Computed values

Q: What does DFT (r2SCAN) give for the barium tantalum vanadium oxide BaTaVO<sub>6</sub> [No. 143]?
A: The calculated energy gap of the non-polar reference is 2.22 eV.

Q: What does DFT (r2SCAN) give for Zn2GaO2N [Cmc21]?
A: The calculated energy gap of the non-polar reference is 1.20 eV.

Q: What does r2SCAN+rVV10 give for the mercury cadmium sulfide HgCdS<sub>2</sub> [No. 31]?
A: The calculated energy gap of the non-polar reference is 0.44 eV.

Task: estimate the DFT (r2SCAN) result for the strontium calcium tin oxide SrCaSn<sub>2</sub>O<sub>6</sub> [No. 26].
Answer: calculated energy gap of the non-polar reference 2.80 eV

Task: estimate the DFT (r2SCAN) result for orthorhombic Bi<sub>4</sub>Ti<sub>3</sub>O<sub>12</sub> [No. 41].
Answer: calculated energy gap of the non-polar reference 2.40 eV

Task: estimate the r2SCAN+rVV10 result for C<sub>12</sub>H<sub>8</sub>Br<sub>2</sub>N<sub>4</sub>Ni [No. 43].
Answer: calculated energy gap of the non-polar reference 1.92 eV

Task: estimate the DFT (r2SCAN) result for the silver hafnium fluoride Ag<sub>3</sub>HfF<sub>7</sub> [No. 8].
Answer: calculated energy gap of the non-polar reference 1.21 eV

Q: What does DFT (r2SCAN) give for KSbB2O6 [Cc]?
A: The calculated energy gap of the non-polar reference is 2.07 eV.

Q: What does DFT (r2SCAN) give for BiTeO4 [C2]?
A: The calculated energy gap of the non-polar reference is 2.22 eV.